CrTiF5 (C2/c): calculated and measured properties

Net moment. Calculations give 0 μB/atom with r2SCAN meta-GGA, 0 μB/atom with r2SCAN+rVV10, 0 μB/atom with r2SCAN+U+rVV10 and 0 μB/atom with r2SCAN+U. Measurements give 0.254 μB (saturation moment per atom, spontaneous, extrapolated to 0 K).